First-principles data

Crystal & Space group & Case & Functional & Remark & Result \\
\hline
Y$_{5}$ScAs$_{3}$Te$_{3}$ & Cm & - & DFT (PBEsol) & - & ΔH$_{f}$ -1.5 eV per atom \\
YGeBi & Cmcm & (0 0 1) surface plane, 6.2 Å thick & vdW-DF-cx & doubtful & vacuum work function 3.9 eV \\
CsRbTlSb & Imm2 & (1 0 0) surface plane, 9.2 Å thick & HSE06 hybrid DFT & - & EA 1.5 eV \\
Ru$_{5}$Al$_{6}$ & C2/m & Ni-on-Al substitution (Ni$_\text{Al}$) (13-fold site), 1 out of 18 & DFT (PBEsol) & - & D(E) averaged from about 0.4 eV below to about 0.4 eV above E$_{F}$ 0.782 states/eV per atom \\
LaGaSbBi & C222$_{1}$ & - & DFT (PBEsol) & without LO-TO splitting & highest Γ-point phonon frequency 207 1/cm \\
TiRu$_{6}$Si$_{5}$ & Cmmm & - & r2SCAN meta-GGA & - & ΔH$_{f}$ -0.7 eV per atom \\
InSiTe$_{3}$ & P$\bar{3}$1m & - & PBEsol+D3 & - & hole effective mass (harmonic mean over directions) 0.365 m₀ \\
MgZrAu6 & C2/m & neutral Au-on-Zr antisite, 32-atom cell & DFT (PBEsol) & - & D(E) averaged from about 0.4 eV below to about 0.4 eV above E$_{F}$ 0.374 states/eV per atom \\
L12 Fe$_{3}$Ni & - & (1 1 1) surface plane, 6.0 Å thick & r2SCAN meta-GGA & doubtful: it includes the strain energy of another functional's geometry & surface energy 2.1 J m⁻² \\
TaW$_{2}$Mo$_{2}$ & R$\bar{3}$m & - & OFR2 & - & D(E) averaged from about 0.2 eV below to about 0.2 eV above E$_{F}$ 0.422 states/eV per atom \\
Ru$_{10}$Pd$_{2}$Ga$_{11}$Pb & P1 & - & DFT-LDA & - & D(E) averaged from about 0.4 eV below to about 0.4 eV above E$_{F}$ 0.578 states/eV per atom \\
MgH6Cu3O6Cl2 & P-3m1 & neutral Cu vacancy, 36-atom cell & r2SCAN meta-GGA & - & mean outward relaxation of the nearest neighbours around the defect 0.186 angstrom; max. displacement of host atoms 0.939 angstrom \\